First-principles data

| Crystal | Space group | Case | Method | Cell volume per atom [Å3/atom] |
|---|---|---|---|---|
| Co4PtGa5 | R-3m | - | r²SCAN | 12 |
| CuAl₃ | Cmcm | - | r²SCAN | 16 |
| LiMgGe | Pnma | treated as non-magnetic | r²SCAN | 18 |
| CaAg₅ | P6/mmm | - | r²SCAN | 21 |